formula  space group  case  theory  remark  result
wurtzite AlN  P63mc  La on Al's site, neutral, 1e20 defects/cm³  HSE06 (partly with r2SCAN force constants) + T-matrix and Boltzmann transport  the same calculation in r2SCAN missed its lab check; from a small supercell, whose images affect the defect strongly  average rate of phonon scattering by defects at 2 THz from bond-stiffness changes alone 2.0 ns⁻¹; average rate of phonon scattering by defects at 3 THz from bond-stiffness changes alone 17 ns⁻¹; average rate of phonon scattering by defects at 4 THz from bond-stiffness changes alone 140 ns⁻¹; average rate of phonon scattering by defects at 6 THz from bond-stiffness changes alone 170 ns⁻¹; average rate of phonon scattering by defects at 8 THz from bond-stiffness changes alone 110 ns⁻¹; average rate of phonon scattering by defects at 12 THz from bond-stiffness changes alone 46 ns⁻¹
zinc blende Ge0.5Si0.5  -  Si-site Mg (Mg_Si), ordered approximant, net defect charge -2 e, 1×10²⁶ defects/m³, e-ph scattering omitted  r2SCAN + T-matrix and Boltzmann transport  this method missed its lab check on dopants that give free carriers; the change in the bonds probably reaches beyond the atoms calculated; the real, disordered material conducts heat much less well  average rate of phonon scattering by defects at 0.5 THz from bond-stiffness changes alone 0.027 ns⁻¹; average rate of phonon scattering by defects at 1 THz from bond-stiffness changes alone 0.49 ns⁻¹; average rate of phonon scattering by defects at 1.5 THz from bond-stiffness changes alone 3.4 ns⁻¹; average rate of phonon scattering by defects at 2 THz from bond-stiffness changes alone 31 ns⁻¹; average rate of phonon scattering by defects at 3 THz from bond-stiffness changes alone 130 ns⁻¹; average rate of phonon scattering by defects at 4 THz from bond-stiffness changes alone 72 ns⁻¹
cubic BAs  F-43m, cubic  interstitial Al atom (Al_i), q = +1, n_def = 1 × 10²⁰ cm⁻³, no scattering by free carriers  HSE06 (partly with r2SCAN force constants) + T-matrix and Boltzmann transport  the same calculation in r2SCAN missed its lab check on dopants that give free carriers; rough, as its electronic state depends on the k-points; the force constants are rough  average rate of phonon scattering by defects at 1.5 THz from bond-stiffness changes alone 0.39 ns⁻¹; average rate of phonon scattering by defects at 2 THz from bond-stiffness changes alone 1.4 ns⁻¹; average rate of phonon scattering by defects at 3 THz from bond-stiffness changes alone 9.6 ns⁻¹; average rate of phonon scattering by defects at 4 THz from bond-stiffness changes alone 55 ns⁻¹; average rate of phonon scattering by defects at 6 THz from bond-stiffness changes alone 99 ns⁻¹; average rate of phonon scattering by defects at 8 THz from bond-stiffness changes alone 100 ns⁻¹
3C-SiC  -  C-site Ir (Ir_C), q = +1, n_def = 1 × 10²⁰ cm⁻³, no scattering by free carriers  HSE06 (partly with r2SCAN force constants) + T-matrix and Boltzmann transport  the same calculation in r2SCAN missed its lab check on dopants that give free carriers; the defect's scattering is probably a little low; from a small supercell, whose images affect the defect strongly  average rate of phonon scattering by defects at 2 THz from bond-stiffness changes alone 0.12 ns⁻¹; average rate of phonon scattering by defects at 3 THz from bond-stiffness changes alone 0.67 ns⁻¹; average rate of phonon scattering by defects at 4 THz from bond-stiffness changes alone 2.7 ns⁻¹; average rate of phonon scattering by defects at 6 THz from bond-stiffness changes alone 230 ns⁻¹; average rate of phonon scattering by defects at 8 THz from bond-stiffness changes alone 120 ns⁻¹; average rate of phonon scattering by defects at 12 THz from bond-stiffness changes alone 95 ns⁻¹